Nb₄Cr₄CN₃ (#38), O incorporated on the N sublattice (site 2 of 2), 1 in 6 | GGA-PBEsol | DOS within ~0.4 eV of EF: 0.406 states/eV per atom
Ru₇Rh₅ (#187) | GGA-PBEsol | DOS within ~0.4 eV of EF: 1.027 states/eV per atom
La₅Sn₃Br (#193), neutral vacant Sn site, 36-atom cell | HSE | DOS within ~0.4 eV of EF: 0.694 states/eV per atom
ordered Ge₀.₅Si₆.₅C (#8), neutral vacant Si site (site 8 of 10), 32-atom cell | SCAN | DOS within ~0.4 eV of EF: 0.145 states/eV per atom
YPdSn (#189), Zr incorporated on the Y sublattice, 16.7% Zr | DFT-LDA | DOS within ~0.4 eV of EF: 0.399 states/eV per atom
Mg₂TaPd₉ (#123), neutral vacant Pd site (site 4 of 4), 24-atom cell | r²SCAN+SOC | DOS within ~0.4 eV of EF: 0.606 states/eV per atom
Ta3W2N5 (P-6m2), neutral Ta-on-W antisite, 40-atom cell | BEEF-vdW | DOS within ~0.4 eV of EF: 0.340 states/eV per atom
Zr2Ti2CrN5 (I4/mmm), neutral N vacancy (next to 1 Cr, 1 Ti and 4 Zr), 50-atom cell | GGA-PBEsol | DOS within ~0.4 eV of EF: 0.406 states/eV per atom | DOS spin polarization near EF: 3.76 % | cell spin magnetic moment: 13.16 μB | maximum atom-resolved spin moment: 2.368 μB
CuGa₅O₈ (#216), Cl incorporated on the O sublattice (next to 4 Ga), 1 in 16 | MGGAC | DOS within ~0.4 eV of EF: 0.109 states/eV per atom | cell spin magnetic moment: 0.045 μB | maximum atom-resolved spin moment: 0.010 μB
Co7NiSiGe3 (Pm), Fe substituting for Co (site 5 of 7), 1 in 14 | GGA-PBEsol | DOS within ~0.4 eV of EF: 0.995 states/eV per atom | DOS spin polarization near EF: -18.52 % | cell spin magnetic moment: 6.727 μB | maximum atom-resolved spin moment: 1.985 μB
LaScRhSi₂ (#119), Sn incorporated on the Si sublattice, 1 in 10 | optPBE-vdW | DOS within ~0.4 eV of EF: 0.449 states/eV per atom
LaRh₆Se₈ (#148), B incorporated on the Se sublattice (3-fold site), 1 in 16 | r²SCAN | DOS within ~0.4 eV of EF: 0.442 states/eV per atom
Hf₃Ta₂S₂Se₈ (#1) | rVV10 | DOS within ~0.4 eV of EF: 0.320 states/eV per atom
ZrPt6Al (P4/mmm), neutral Pt vacancy (next to 4 Al and 8 Pt), 32-atom cell | optPBE-vdW | DOS within ~0.4 eV of EF: 0.435 states/eV per atom
ordered Hf₃.₇₅Ti₀.₂₅ZnGeC₂ (#156) | GGA-PBEsol | DOS within ~0.4 eV of EF: 0.439 states/eV per atom
Y₂Pt₅Si₂ (#123) | HSEsol | DOS within ~0.4 eV of EF: 0.308 states/eV per atom
Ti6NbMoC4 (R3m) | optPBE-vdW | DOS within ~0.4 eV of EF: 0.752 states/eV per atom
AgSn₂GeAs₄ (#121), neutral vacant Ag site, 32-atom cell | mBEEF | DOS within ~0.4 eV of EF: 0.295 states/eV per atom
AuCu₄Mg₂Zn₂ (#44) | optB88-vdW | DOS within ~0.4 eV of EF: 0.284 states/eV per atom
Zr₂PtSi₂ (#127), Au incorporated on the Pt sublattice, 1 in 6 | BEEF-vdW | DOS within ~0.4 eV of EF: 0.435 states/eV per atom
TaPd₉Ga₂ (#123), neutral vacant Ta site, 48-atom cell | HSE (remark: doubtful) | DOS within ~0.4 eV of EF: 0.354 states/eV per atom
Ba₃ScNb₂O₉ (#164), neutral vacant Nb site, 30-atom cell | r²SCAN | DOS within ~0.4 eV of EF: 0.652 states/eV per atom
TiPt₄Se₅Te₅ (#156), P incorporated on the Te sublattice (site 2 of 5), 20% P | DFT-LDA | DOS within ~0.4 eV of EF: 0.400 states/eV per atom | cell spin magnetic moment: 0.000 μB | maximum atom-resolved spin moment: 0.000 μB
Fe₄RhNi₃ (#51), Pd incorporated on the Ni sublattice (site 3 of 3), 1 in 12 | GGA-PBEsol | DOS within ~0.4 eV of EF: 1.112 states/eV per atom | DOS spin polarization near EF: -13.02 % | cell spin magnetic moment: 50.68 μB | maximum atom-resolved spin moment: 2.703 μB